DFT results

Task: estimate the PET-OMat-S (machine-learned potential) result for C15 ScAl2 (space group Fd-3m) (+1.5% biaxial strain in the (001) plane).
Answer: energy relative to the unstrained structure 5.095 meV atom⁻¹ and avg. in-plane stress (+ = tension) 2.902 GPa

Task: estimate the DFT-PBE result for monoclinic Sc5AlN6 (space group C2/m, #12) (+1.6% (001) biaxial strain).
Answer: energy relative to the unstrained structure 6.603 meV atom⁻¹ and avg. in-plane stress (+ = tension) 6.014 GPa